Calculated properties

1. gaseous W(O)Me2, name: dimethyloxotungsten: r²SCAN-D4//ωB97X-D3(BJ) (remark: not checked against measurements) vertical detachment energy of the anion 1.01 eV
2. gaseous Zr(OEt)2, name: diethoxozirconium: r²SCAN-D4//ωB97X-D3(BJ) (remark: not checked against measurements) vertical detachment energy of the anion 0.54 eV
3. gaseous CoF2Cl, name: chlorodifluorocobalt: CCSD(T)//ωB97X-D3(BJ) (remark: not checked against measurements; not a one-electron transition, so may not be a spectrum's first strong band) vertical detachment energy of the anion 4.67 eV
4. gaseous SiEtF3, name: ethyltrifluorosilane: B2GP-PLYP-D3(BJ)//ωB97X-D3(BJ) (remark: not checked against measurements; the ion is at best metastable) vertical detachment energy of the anion 1.58 eV
5. gaseous c-Si6H12, name: cyclohexasilane: r²SCAN-D4//ωB97X-D3(BJ) (remark: not checked against measurements) vertical detachment energy of the anion 1.33 eV
6. gaseous WF(OH), name: fluoro(hydroxo)tungsten: ωB97M-V//ωB97X-D3(BJ) (remark: not checked against measurements) vertical detachment energy of the anion 1.14 eV
7. gaseous RhHCl2, name: dichlorohydridorhodium: B2GP-PLYP-D3(BJ)//ωB97X-D3(BJ) (remark: not checked against measurements) vertical detachment energy of the anion 3.74 eV
8. gaseous Hacnac, name: 4-methylamino-3-penten-2-one: B2GP-PLYP-D3(BJ)//ωB97X-D3(BJ) (remark: not checked against measurements; more diffuse functions might bind the anion more; the ion is at best metastable) vertical detachment energy of the anion -0.02 eV
9. gaseous GeMe3I, name: iodotrimethylgermane: CCSD(T)//ωB97X-D3(BJ) (remark: not checked against measurements; probably a little low, as the bonds to iodine come out too short) E(neutral) − E(anion) at the optimised anion geometry (weakly bound fragments) 3.36 eV
10. gaseous (SiCl3)2O, name: hexachlorodisiloxane: ωB97M-V//ωB97X-D3(BJ) (remark: not checked against measurements) vertical detachment energy of the anion 3.00 eV
11. gaseous CoHF2, name: difluorohydridocobalt: CCSD(T)//ωB97X-D3(BJ) (remark: not checked against measurements; not a one-electron transition, so may not be a spectrum's first strong band) vertical detachment energy of the anion 3.96 eV
12. gaseous OsF3, name: osmium trifluoride: ωB97M-V//ωB97X-D3(BJ) (remark: not checked against measurements; includes a large, rough spin-orbit shift; not a one-electron transition, so may not be a spectrum's first strong band) vertical detachment energy of the anion 2.99 eV